First-principles data

With ωB97M-V/SMD//B3LYP-D4, we obtain for OH⁻-induced splitting of the Ta–N bond in the oxidized tantalum nitride surface model TaO(OH)2-NHTaO(OH)2 under aqueous conditions (3 extra explicit H2O, [etchant] = 1 M, hydrolysis pathway) (remark: this method missed its lab check; includes the metal's uptake of water; the metal may hold too few waters; forms with a further bridge, which can be much lower, were left out) a Gibbs energy of the reactant complex relative to the separated reactants (25 °C) of -156.9 kJ/mol, a Gibbs energy of the transition state relative to the separated reactants (Ta-N breaks, 25 °C) of -121.9 kJ/mol and a Gibbs energy of the product complex relative to the separated reactants (25 °C) of -150.4 kJ/mol.
Calculations on Al–N bond cleavage in Al(OH)2(H2O)-NHAl(OH)2(H2O) (AlN cluster model) by HF2⁻ and NH4⁺ in aqueous solution (with 3 extra waters treated explicitly, 1 mol L⁻¹ preassembled etchant, metal first coordinates the incoming group) with LC-ωPBE-D3(BJ)/SMD//B3LYP-D4 (remark: this method missed its lab check; includes the metal's uptake of water; the metal may hold too few waters; forms with a further bridge, which can be much lower, were left out) yield a Gibbs energy of the reactant complex relative to the separated reactants (25 °C) of -5.4 kJ/mol, a Gibbs energy of the first transition state relative to the separated reactants (Al-F forms and H transfer, 25 °C) of 17.5 kJ/mol, a Gibbs energy of the first intermediate relative to the separated reactants (with the bond whole and a new group other than water on the metal, 25 °C) of -33.4 kJ/mol, a Gibbs energy of the second transition state relative to the separated reactants (Al-F forms, 25 °C) of -4.1 kJ/mol, a Gibbs energy of the second intermediate relative to the separated reactants (with the bond whole and a new group other than water on the metal, 25 °C) of -54.8 kJ/mol and a Gibbs energy of the third transition state relative to the separated reactants (Al-N breaks, 25 °C) of -11.0 kJ/mol.
Calculations on the aqueous cleavage of the Si-O bond of Si(OH)3-OC2H5 (a cluster model of deposited SiO2) by F⁻ (3 extra explicit H2O, [etchant] = 1 M, associative pathway) with r²SCAN-D4/SMD//B3LYP-D4 (remark: this method missed its lab check) yield a Gibbs energy of the reactant complex relative to the separated reactants (25 °C) of 3.4 kJ/mol, a Gibbs energy of the first transition state relative to the separated reactants (Si-F forms, 25 °C) of 34.3 kJ/mol, a Gibbs energy of the intermediate relative to the separated reactants (adduct, 25 °C) of 21.6 kJ/mol, a Gibbs energy of the second transition state relative to the separated reactants (Si-O breaks and 2 H transfers, 25 °C) of 62.4 kJ/mol and a Gibbs energy of the product complex relative to the separated reactants (25 °C) of 14.7 kJ/mol.
Calculations on the aqueous cleavage of the Si-O bond of SiF3-OGe(OH)3 (a cluster model of SiGe's oxide) by water (3 further explicit waters, in pure water, associative path) with PBE0-D3(BJ)/SMD//B3LYP-D4 (remark: this method missed its lab check) yield a Gibbs energy of the reactant complex relative to the separated reactants (25 °C) of 4.2 kJ/mol, a Gibbs energy of the first transition state relative to the separated reactants (Si-O forms, 25 °C) of 21.3 kJ/mol, a Gibbs energy of the first intermediate relative to the separated reactants (adduct, 25 °C) of 7.6 kJ/mol, a Gibbs energy of the second transition state relative to the separated reactants (H transfer, 25 °C) of 14.5 kJ/mol, a Gibbs energy of the second intermediate relative to the separated reactants (adduct, 25 °C) of 2.0 kJ/mol and a Gibbs energy of the third transition state relative to the separated reactants (H transfer, 25 °C) of 16.6 kJ/mol.
With LC-ωPBE-D3(BJ)/SMD//B3LYP-D4, we obtain for the aqueous cleavage of the Ge-Ge bond of GeH2F-GeH3 (a cluster model of germanium) by water (3 further explicit waters, in pure water, associative path) (remark: this method missed its lab check) a Gibbs energy of the reactant complex relative to the separated reactants (25 °C) of 23.1 kJ/mol, a Gibbs energy of the first intermediate relative to the separated reactants (adduct, 25 °C) of 83.5 kJ/mol, a Gibbs energy of the second transition state relative to the separated reactants (Ge-Ge breaks, 25 °C) of 161.9 kJ/mol, a Gibbs energy of the second intermediate relative to the separated reactants (with the bond broken and a new group on the center, 25 °C) of 151.2 kJ/mol and a Gibbs energy of the product complex relative to the separated reactants (25 °C) of 12.5 kJ/mol.
With r²SCAN-D4/SMD//B3LYP-D4, we obtain for the aqueous cleavage of the Ge-F bond of [GeF5-F]²⁻ by OH⁻ (3 more waters included explicitly, 1 mol dm⁻³ etchant, proceeds dissociatively) (remark: this method missed its lab check; continuum solvation is poor at so high a charge) a Gibbs energy of the reactant complex relative to the separated reactants (25 °C) of 25.4 kJ/mol, a Gibbs energy of the intermediate relative to the separated reactants (with the bond broken and nothing in its place, 25 °C) of 128.7 kJ/mol and a Gibbs energy of the product complex relative to the separated reactants (25 °C) of -5.3 kJ/mol.
With PBE0-D3(BJ)/SMD//B3LYP-D4, we obtain for the Ge–H oxidation reaction of Ge(OH)3-H with the HO2⁻ ion in aqueous solution (stepwise oxidation mechanism, 3 additional explicit waters, etchant concentration 1 mol/L) (remark: this method missed its lab check) a Gibbs energy of the reactant complex relative to the separated reactants (25 °C) of -6.4 kJ/mol, a Gibbs energy of the first transition state relative to the separated reactants (Ge-O forms, 25 °C) of 19.4 kJ/mol, a Gibbs energy of the intermediate relative to the separated reactants (adduct, 25 °C) of 1.7 kJ/mol, a Gibbs energy of the second transition state relative to the separated reactants (H-O forms, Ge-H breaks and O-O breaks, 25 °C) of 78.9 kJ/mol and a Gibbs energy of the product complex relative to the separated reactants (25 °C) of -372.6 kJ/mol.
Calculations on the reaction of H2O2 with Ga(OH)F(H2O)–OGa(OH)2(H2O) (model compound for Ga2O3) in water that cleaves the Ga–O linkage but not the reagent's O–O bond (pathway with the entering group first bound to the metal, at 1 M etchant with 3 more explicit waters) with ωB97M-V/C-PCM//B3LYP-D4 (remark: this method missed its lab check; includes the metal's uptake of water; the metal may hold too few waters; forms with a further bridge, which can be much lower, were left out) yield a Gibbs energy of the reactant complex relative to the separated reactants (25 °C) of -9.5 kJ/mol, a Gibbs energy of the first transition state relative to the separated reactants (Ga-O forms, 25 °C) of 5.9 kJ/mol, a Gibbs energy of the intermediate relative to the separated reactants (with the bond whole and a new group other than water on the metal, 25 °C) of -5.7 kJ/mol, a Gibbs energy of the second transition state relative to the separated reactants (Ga-O breaks, 25 °C) of 26.5 kJ/mol and a Gibbs energy of the product complex relative to the separated reactants (25 °C) of 12.3 kJ/mol.
With ωB97M-V/SMD//B3LYP-D4, we obtain for HF-mediated Si–N bond cleavage in the Si(OH)3-NHSiH3 cluster model of SiN_x in water (3 extra explicit H2O, [etchant] = 1 M, associative pathway) (remark: this method missed its lab check) a Gibbs energy of the reactant complex relative to the separated reactants (25 °C) of 20.1 kJ/mol, a Gibbs energy of the first transition state relative to the separated reactants (Si-F forms, 25 °C) of 46.3 kJ/mol, a Gibbs energy of the intermediate relative to the separated reactants (adduct, 25 °C) of -13.7 kJ/mol, a Gibbs energy of the second transition state relative to the separated reactants (Si-N breaks, 25 °C) of -5.7 kJ/mol and a Gibbs energy of the product complex relative to the separated reactants (25 °C) of -36.4 kJ/mol.
With PBE0-D3(BJ)/SMD//B3LYP-D4, we obtain for the reaction in water in which HO2⁻ oxidizes the Ge-H bond of Ge(SiH3)2(OH)-H (a molecular model of SiGe) (stepwise oxidation mechanism, 3 additional explicit waters, etchant concentration 1 mol/L) (remark: this method missed its lab check) a Gibbs energy of the reactant complex relative to the separated reactants (25 °C) of 19.6 kJ/mol, a Gibbs energy of the intermediate relative to the separated reactants (adduct, 25 °C) of 20.1 kJ/mol, a Gibbs energy of the second transition state relative to the separated reactants (H-O forms, Ge-H breaks and O-O breaks, 25 °C) of 106.7 kJ/mol and a Gibbs energy of the product complex relative to the separated reactants (25 °C) of -358.0 kJ/mol.
Calculations on the aqueous cleavage of the Si-O bond of Si(CH3)3-OSi(OH)3 (a cluster model of a silylated oxide or low-k film) by water (3 further explicit waters, in pure water, direct path with no adduct) with ωB97M-V/C-PCM//B3LYP-D4 (remark: this method missed its lab check) yield a Gibbs energy of the reactant complex relative to the separated reactants (25 °C) of 12.7 kJ/mol, a Gibbs energy of the transition state relative to the separated reactants (Si-O forms, Si-O breaks and 3 H transfers, 25 °C) of 157.7 kJ/mol and a Gibbs energy of the product complex relative to the separated reactants (25 °C) of 26.4 kJ/mol.
With LC-ωPBE-D3(BJ)/SMD//B3LYP-D4, we obtain for the aqueous cleavage of the Ge-N bond of Ge(OH)3-NHGeH3 (a cluster model of germanium oxynitride) by acid hydrolysis with H3O⁺ (3 extra explicit H2O, [etchant] = 1 M, associative pathway) (remark: this method missed its lab check) a Gibbs energy of the reactant complex relative to the separated reactants (25 °C) of -5.8 kJ/mol, a Gibbs energy of the first transition state relative to the separated reactants (Ge-O forms, 25 °C) of 8.3 kJ/mol, a Gibbs energy of the first intermediate relative to the separated reactants (adduct, 25 °C) of -7.0 kJ/mol, a Gibbs energy of the second intermediate relative to the separated reactants (adduct, 25 °C) of 12.2 kJ/mol, a Gibbs energy of the third transition state relative to the separated reactants (Ge-N breaks and 2 H transfers, 25 °C) of 37.2 kJ/mol and a Gibbs energy of the product complex relative to the separated reactants (25 °C) of -39.2 kJ/mol.
Calculations on the aqueous cleavage of the Si-O bond of SiH(OSiH3)2-OSiH3 (a cluster model of hydrogen silsesquioxane) by acid hydrolysis with H3O⁺ (3 extra explicit H2O, [etchant] = 1 M, associative pathway) with ωB97M-V/C-PCM//B3LYP-D4 (remark: this method missed its lab check; probably too high, as the hydronium must stay beside the bond) yield a Gibbs energy of the reactant complex relative to the separated reactants (25 °C) of 51.6 kJ/mol, a Gibbs energy of the first transition state relative to the separated reactants (Si-O forms and H transfer, 25 °C) of 90.6 kJ/mol, a Gibbs energy of the first intermediate relative to the separated reactants (adduct, 25 °C) of 79.8 kJ/mol, a Gibbs energy of the second intermediate relative to the separated reactants (adduct, 25 °C) of 81.6 kJ/mol, a Gibbs energy of the second transition state relative to the separated reactants (Si-O breaks and H transfer, 25 °C) of 91.4 kJ/mol and a Gibbs energy of the product complex relative to the separated reactants (25 °C) of 67.6 kJ/mol.
Calculations on the aqueous cleavage of the Si-H bond of Si(AsH2)(SiH3)(OH)-H (a cluster model of silicon with arsenic) by HF (3 extra explicit H2O, [etchant] = 1 M, associative pathway) with ωB97M-V/SMD//B3LYP-D4 (remark: this method missed its lab check) yield a Gibbs energy of the reactant complex relative to the separated reactants (25 °C) of 19.9 kJ/mol, a Gibbs energy of the first transition state relative to the separated reactants (Si-F forms and H transfer, 25 °C) of 57.4 kJ/mol, a Gibbs energy of the intermediate relative to the separated reactants (adduct, 25 °C) of 47.9 kJ/mol, a Gibbs energy of the second transition state relative to the separated reactants (Si-H breaks and H transfer, 25 °C) of 67.0 kJ/mol and a Gibbs energy of the product complex relative to the separated reactants (25 °C) of -71.9 kJ/mol.
With ωB97M-V/SMD//B3LYP-D4, we obtain for the aqueous cleavage of the Si-O bond of Si(OH)-O at a corner of the cube Si8O12, whose other corners bear H (a cluster model of SiO2) by OH⁻ (3 further explicit waters, etchant at 1 mol/L, associative path) (remark: this method missed its lab check) a Gibbs energy of the reactant complex relative to the separated reactants (25 °C) of -20.7 kJ/mol, a Gibbs energy of the first transition state relative to the separated reactants (Si-O forms and H transfer, 25 °C) of 47.3 kJ/mol, a Gibbs energy of the intermediate relative to the separated reactants (adduct, 25 °C) of 5.6 kJ/mol, a Gibbs energy of the second transition state relative to the separated reactants (Si-O breaks, 25 °C) of 25.7 kJ/mol and a Gibbs energy of the product complex relative to the separated reactants (25 °C) of -24.6 kJ/mol.
With LC-ωPBE-D3(BJ)/SMD//B3LYP-D4, we obtain for the aqueous reaction between the HF2⁻ anion and SiH3-Cl that breaks the Si–Cl bond (3 extra explicit H2O, [etchant] = 1 M, associative pathway) (remark: this method missed its lab check) a Gibbs energy of the reactant complex relative to the separated reactants (25 °C) of 12.9 kJ/mol, a Gibbs energy of the intermediate relative to the separated reactants (adduct, 25 °C) of -11.9 kJ/mol and a Gibbs energy of the product complex relative to the separated reactants (25 °C) of -20.8 kJ/mol.
With ωB97M-V/SMD//B3LYP-D4, we obtain for the aqueous cleavage of the Si-Si bond of Si(OH)F2-SiH3 (a cluster model of silicon) by HF (3 further explicit waters, etchant at 1 mol/L, associative path) (remark: this method missed its lab check) a Gibbs energy of the reactant complex relative to the separated reactants (25 °C) of 23.0 kJ/mol, a Gibbs energy of the first transition state relative to the separated reactants (Si-F forms and 2 H transfers, 25 °C) of 34.0 kJ/mol, a Gibbs energy of the first intermediate relative to the separated reactants (adduct, 25 °C) of 17.4 kJ/mol, a Gibbs energy of the second transition state relative to the separated reactants (Si-Si breaks, 25 °C) of 96.4 kJ/mol, a Gibbs energy of the second intermediate relative to the separated reactants (with the bond broken and a new group on the center, 25 °C) of 77.6 kJ/mol and a Gibbs energy of the third transition state relative to the separated reactants (3 H transfers, 25 °C) of 78.1 kJ/mol.
Calculations on HF-induced splitting of Si(OH)3-OSi(OH)3 (SiO2 model cluster) at its Si–O bond with H3O⁺ as co-reactant under aqueous conditions (with 3 extra water molecules treated explicitly, 1 mol L⁻¹ preassembled etchant, via an associative pathway) with LC-ωPBE-D3(BJ)/SMD//B3LYP-D4 (remark: this method missed its lab check) yield a Gibbs energy of the reactant complex relative to the separated reactants (25 °C) of 17.9 kJ/mol, a Gibbs energy of the first transition state relative to the separated reactants (Si-F forms and 2 H transfers, 25 °C) of 63.3 kJ/mol, a Gibbs energy of the first intermediate relative to the separated reactants (adduct, 25 °C) of 18.8 kJ/mol, a Gibbs energy of the second transition state relative to the separated reactants (2 H transfers, 25 °C) of 42.0 kJ/mol, a Gibbs energy of the second intermediate relative to the separated reactants (adduct, 25 °C) of 33.4 kJ/mol and a Gibbs energy of the third transition state relative to the separated reactants (H transfer, 25 °C) of 39.2 kJ/mol.
Calculations on the aqueous SiHF2-GeH3 + HF reaction (Si–Ge cleavage, SiGe cluster model) (3 extra explicit H2O, [etchant] = 1 M, associative pathway) with ωB97M-V/SMD//B3LYP-D4 (remark: this method missed its lab check) yield a Gibbs energy of the reactant complex relative to the separated reactants (25 °C) of 28.6 kJ/mol, a Gibbs energy of the first intermediate relative to the separated reactants (adduct, 25 °C) of 16.0 kJ/mol, a Gibbs energy of the second transition state relative to the separated reactants (Si-Ge breaks, 25 °C) of 64.1 kJ/mol, a Gibbs energy of the second intermediate relative to the separated reactants (with the bond broken and a new group on the center, 25 °C) of 45.2 kJ/mol, a Gibbs energy of the third transition state relative to the separated reactants (2 H transfers, 25 °C) of 53.4 kJ/mol and a Gibbs energy of the product complex relative to the separated reactants (25 °C) of -83.6 kJ/mol.
Calculations on the aqueous cleavage of the Si-O bond of Si(OH)3-OB(OH)3⁻ (a cluster model of borosilicate glass) by water (helped by H3PO4) (3 extra explicit H2O, [etchant] = 1 M, associative pathway) with ωB97M-V/SMD//B3LYP-D4 (remark: this method missed its lab check) yield a Gibbs energy of the reactant complex relative to the separated reactants (25 °C) of -17.6 kJ/mol, a Gibbs energy of the first transition state relative to the separated reactants (Si-O forms and H transfer, 25 °C) of 43.3 kJ/mol, a Gibbs energy of the first intermediate relative to the separated reactants (adduct, 25 °C) of 43.1 kJ/mol, a Gibbs energy of the second transition state relative to the separated reactants (2 H transfers, 25 °C) of 57.1 kJ/mol, a Gibbs energy of the second intermediate relative to the separated reactants (adduct, 25 °C) of 37.9 kJ/mol and a Gibbs energy of the third transition state relative to the separated reactants (Si-O breaks, 25 °C) of 38.4 kJ/mol.
With ωB97M-V/C-PCM//B3LYP-D4, we obtain for acidic In–As hydrolysis (cluster: InCl2(H2O)-AsH2, model for: InAs, etchant: aq. H3O⁺) (3 extra explicit H2O, [etchant] = 1 M, hydrolysis pathway) (remark: this method missed its lab check; includes the metal's uptake of water; the metal may hold too few waters) a Gibbs energy of the reactant complex relative to the separated reactants (25 °C) of 46.7 kJ/mol, a Gibbs energy of the first transition state relative to the separated reactants (H transfer, 25 °C) of 91.2 kJ/mol, a Gibbs energy of the intermediate relative to the separated reactants (with the bond whole and no new group other than water on the metal, 25 °C) of 22.6 kJ/mol and a Gibbs energy of the product complex relative to the separated reactants (25 °C) of 15.5 kJ/mol.
Calculations on HCl-mediated Si–N bond cleavage in the Si(NH2)2(OH)-NHSiH3 cluster model of SiN_x in water (with 3 extra water molecules treated explicitly, 1 mol L⁻¹ preassembled etchant, via an associative pathway) with ωB97M-V/C-PCM//B3LYP-D4 (remark: this method missed its lab check) yield a Gibbs energy of the reactant complex relative to the separated reactants (25 °C) of -38.8 kJ/mol, a Gibbs energy of the first transition state relative to the separated reactants (Si-O forms and 3 H transfers, 25 °C) of 27.4 kJ/mol, a Gibbs energy of the first intermediate relative to the separated reactants (adduct, 25 °C) of -87.4 kJ/mol, a Gibbs energy of the second transition state relative to the separated reactants (3 H transfers, 25 °C) of 5.8 kJ/mol, a Gibbs energy of the second intermediate relative to the separated reactants (adduct, 25 °C) of -57.8 kJ/mol and a Gibbs energy of the third transition state relative to the separated reactants (Si-Cl forms, 25 °C) of 21.3 kJ/mol.
Calculations on the aqueous cleavage of the Ge-Ge bond of GeH2(OH)-GeH3 (a cluster model of germanium) by OH⁻ (3 further explicit waters, etchant at 1 mol/L, associative path) with ωB97M-V/C-PCM//B3LYP-D4 (remark: this method missed its lab check) yield a Gibbs energy of the reactant complex relative to the separated reactants (25 °C) of 8.5 kJ/mol, a Gibbs energy of the first transition state relative to the separated reactants (Ge-O forms and H transfer, 25 °C) of 34.4 kJ/mol, a Gibbs energy of the first intermediate relative to the separated reactants (adduct, 25 °C) of 24.4 kJ/mol, a Gibbs energy of the second transition state relative to the separated reactants (Ge-Ge breaks, 25 °C) of 55.7 kJ/mol, a Gibbs energy of the second intermediate relative to the separated reactants (with the bond broken and a new group on the center, 25 °C) of 41.9 kJ/mol and a Gibbs energy of the third transition state relative to the separated reactants (H transfer, 25 °C) of 63.5 kJ/mol.
With ωB97M-V/C-PCM//B3LYP-D4, we obtain for Si–Ge bond oxidation by H2O2 in aqueous solution for the Si(OSiH3)(GeH3)2-GeH3 cluster model of SiGe beneath its native oxide (stepwise oxidation mechanism, 3 additional explicit waters, etchant concentration 1 mol/L) (remark: this method missed its lab check) a Gibbs energy of the reactant complex relative to the separated reactants (25 °C) of 38.8 kJ/mol, a Gibbs energy of the intermediate relative to the separated reactants (adduct, 25 °C) of 93.2 kJ/mol, a Gibbs energy of the second transition state relative to the separated reactants (Ge-O forms, Si-Ge breaks, O-O breaks and 2 H transfers, 25 °C) of 108.2 kJ/mol and a Gibbs energy of the product complex relative to the separated reactants (25 °C) of -410.8 kJ/mol.